DFT results

Compound; Space group; System; Method; Remark; Vacuum work function [eV]
Fe2PtNi4 (010); Cm; thickness t = 3.9 Å; PBEsol; -; 4.67
LaNiRuGe2; I-4m2; (100) surface, 8.1 Å film; LDA; doubtful: the cells may differ in a second way, such as a distortion that only some of them made, so their differences needn't come from the stated change; 4.21